According to transition-state theory on HSE06-D3(BJ)//r²SCAN+rVV10, the reaction SiH4 → SiH3* + H* (opening one of the surface's Si-O bonds) on dehydrated a-SiO2 (1.4 free OH nm⁻², strained and exposed Si) (1.45 nm² cell, gas at 10 Pa) (remark: r2SCAN+rVV10 missed its lab check on sticking probabilities; one patch of a glass that a learned potential made; the product can fall back, so it assumes a further step that takes 1 s; the slab has a lower form) has a log10 of the net rate per site in s⁻¹, ignoring competing reactions (150 °C) of 0.5, a log10 of the net rate per site in s⁻¹, ignoring competing reactions (250 °C) of 0.7, a log10 of the net rate per site in s⁻¹, ignoring competing reactions (350 °C) of -0.2 and a log10 of the net rate per site in s⁻¹, ignoring competing reactions (450 °C) of -1.8.